Computed values

According to rev-vdW-DF2, cyclo[CCH(O)CH2CH2CHCHCH2CH2]* → cyclo[CCH(O)CH2CH2CCHCH2CH2]* + H* on Ir(100) (remark: this method missed its lab check) has an energy barrier for the surface reaction from the adsorbed initial state of 0.09 eV. According to rev-vdW-DF2, the band of the Ga-O stretch of OH bonded to Ga (the higher in wavenumber of 2 such; one mode per cell) at the reacting site before the step O-H* + HfCl4 → O-HfCl3* + HCl on amorphous InGaZnO4 with 6.9 OH per nm² (1.2 nm² cell) (remark: not checked against measurements; one small patch, and a learned potential made the glass) has an infrared intensity per cell for polarization perpendicular to the surface of 22 km/mol. At the RPBE//rev-vdW-DF2 level, RuCl2(CO)3 on Ru(0001) with 3.9 preadsorbed CH3 per nm² (1.02 nm² surface supercell) (remark: the same calculation in rev-vdW-DF2 missed its lab check on clean surfaces; it may split as it lands) shows a surface binding energy of the adsorbate, Eb (negative if bound) of -1.95 eV. At the ωB97M-V/SMD//B3LYP-D4 level, the aqueous reaction H2O + Hf(NH2)3(NHHf(NH2)3) → Hf(NH2)4 + Hf(OH)(NH2)3 (undissociated molecules at 1 mol/L in pure water, no explicit solvent) (remark: checked against only a few measurements) shows a ΔE_rxn (electronic) of -36.9 kJ mol⁻¹.